Simulation summary

Q: What does HSE give for BaSr2Zn3O6 in C2?
A: The volume is 15.8 Å3/atom.

Q: What does r²SCAN give for GaP3 in R-3m?
A: The formation enthalpy is -0.10 eV per atom.

Task: estimate the SevenNet-0 (machine-learned potential) result for Ca2CdO3 in Immm.
Answer: lowest Γ-point phonon frequency excluding acoustic modes (imaginary reported as negative) 115.7 1/cm

Q: What does GGA-PBEsol give for TiWCN in Pmn21?
A: The electronic DOS in a window of about ±0.2 eV centered on the Fermi energy is 0.750 states/eV per atom, the Voigt–Reuss–Hill shear modulus is 210.9 GPa, the VRH Young's modulus is 521.4 GPa, the Poisson's ratio (Voigt–Reuss–Hill average) is 0.236, the longitudinal acoustic velocity (polycrystalline average) is 7.542 km/s and the polycrystalline shear wave velocity is 4.432 km/s.

Task: estimate the r²SCAN result for AlCaAsO in P6$_3$mc, no. 186.
Answer: lowest Γ-point phonon frequency excluding acoustic modes (imaginary reported as negative) 77.32 1/cm, ε$_∞$ (isotropic average) 5.792 and directionally averaged long-wavelength refractive index 2.407

Task: estimate the AM05 result for SnAg$_4$Pd in C2/m, no. 12.
Answer: volume 17.3 Å3/atom

Q: What does HSE give for ordered ZnSe$_{0.25}$Te$_{0.75}$ in P$\bar{4}$m2, no. 115?
A: The calculated E$_g$ is 2.11 eV.

Task: estimate the GGA-PBEsol result for CuRhAg$_2$ in P4mm, no. 99 (remark: without LO-TO splitting).
Answer: highest phonon wavenumber at q = 0 (without LO–TO splitting) 229 1/cm

Task: estimate the r²SCAN+D3(BJ) result for Rh$_5$Mg in R32, no. 155 (under 6 GPa pressure).
Answer: calculated E$_g$ 0.00 eV

Q: What does GGA-PBEsol give for Cd$_2$RbBO$_3$Cl$_2$ in R32, no. 155?
A: The bulk elastic modulus is 23 GPa.

Q: What does r²SCAN give for dilanthanum tritelluride in R$\bar{3}$c, no. 167?
A: The volume is 41.7 Å3/atom.

Q: What does HSE give for Hf$_3$Ba$_4$O$_{10}$ in I4/mmm, no. 139 ([100], [001] shear strain component = +0.75%)?
A: The mean nearest-neighbour distance is 2.249 Å, the shortest O–neighbor distance in the first coordination shell is 2.072 Å and the largest O–ligand distance in the first coordination shell is 2.114 Å.